crystal & space group & case & lab value & functional & remark & result \\
\hline
yuanjiangite (AuSn) & - & +1% uniaxial strain along [1-100] & - & MS2 & - & density of states within about 0.2 eV of the Fermi level 0.328 states/eV per atom; mean Fermi velocity 11.32 10⁵ m/s \\
CoNiRu & P2_1/m & +1.5% biaxial strain in the (100) plane, other dimensions held & - & vdW-DF2 & - & density of states within about 0.2 eV of the Fermi level 1.448 states/eV per atom; spin polarisation near the Fermi level -16.12 %; largest spin moment on one atom 1.230 μB \\
copper thiophosphate & Pm & - & - & DFT (LDA) & - & density of states within about 0.2 eV of the Fermi level 0.357 states/eV per atom \\
AgAl7 & Pmmm & on the lattice of CuAl7 & - & DFT-PBEsol & - & density of states within about 0.2 eV of the Fermi level 0.402 states/eV per atom \\
HfSe2Te2Ti & P3m1 & - & - & r2SCAN+D3(BJ) & doubtful & density of states within about 0.2 eV of the Fermi level 0.208 states/eV per atom \\
ordered Pt2Si0.5Ge0.5 & P-6m2 & on the lattice of Ni4SiGe & - & DFT-PBEsol & - & density of states within about 0.2 eV of the Fermi level 0.366 states/eV per atom \\
AuPd3In4 & P3m1 & on the lattice of AuCu3In4 & - & vdW-DF-C09 & - & density of states within about 0.2 eV of the Fermi level 0.327 states/eV per atom \\
TiCoAl2 & P4/mmm & - & - & DFT-PBE & - & density of states within about 0.2 eV of the Fermi level 0.789 states/eV per atom; mean Fermi velocity 3.084 10⁵ m/s; Drude plasma energy (mean over directions) 4.353 eV; Drude plasma energy (in the basal plane) 4.272 eV; Drude plasma energy (along c) 4.511 eV; resistivity times mean free path, ρλ (mean over directions) 9.971 10⁻¹⁶ Ω m² \\
rock-salt CdTe & Fm-3m & -1.5% biaxial strain in the (001) plane & - & revPBE & - & density of states within about 0.2 eV of the Fermi level 0.410 states/eV per atom; mean Fermi velocity 5.471 10⁵ m/s \\
L10 FeNi & - & - & Fe0.5Ni0.5 (alloy, Fm-3m): ordered moment = 2.54 μB (single crystal, for Fe, 300 K, disordered, neutron scattering) & DFT-PBEsol & - & density of states within about 0.2 eV of the Fermi level 0.643 states/eV per atom; mean Fermi velocity 4.633 10⁵ m/s; spin polarisation near the Fermi level -44.63 %; largest spin moment on one atom 2.662 μB \\
C3Si5 & Cm & - & - & DFT-r2SCAN & - & density of states within about 0.2 eV of the Fermi level 0.098 states/eV per atom \\
Zr2Ge2SeS & P4mm & - & - & DFT-PBE & doubtful & density of states within about 0.2 eV of the Fermi level 0.144 states/eV per atom \\
CsCl-type AlCo & - & - & Young's modulus = 300 GPa & DFT-PBEsol & - & density of states within about 0.2 eV of the Fermi level 0.500 states/eV per atom; mean Fermi velocity 3.015 10⁵ m/s; shear modulus (Hill average) 117.5 GPa; Young's modulus (Hill average) 293.7 GPa; elastic constant C11 300.9 GPa; elastic constant C12 142.2 GPa \\
CaAgGe & P-62m & +1.5% biaxial strain in the (0001) plane, other dimensions held & - & vdW-DF-C09 & - & density of states within about 0.2 eV of the Fermi level 0.563 states/eV per atom; energy relative to the unstrained cell 4.846 meV/atom; mean in-plane stress, positive in tension 2.160 GPa \\
Ag3Cu3Sn2 & Pmm2 & -1.5% biaxial strain in the (100) plane & - & DFT-PBEsol & - & density of states within about 0.2 eV of the Fermi level 0.265 states/eV per atom; energy relative to the unstrained cell 3.151 meV/atom; mean in-plane stress, positive in tension -2.038 GPa \\
rutile-type palladium(II) fluoride & - & - & - & WC & - & density of states within about 0.2 eV of the Fermi level 0.769 states/eV per atom \\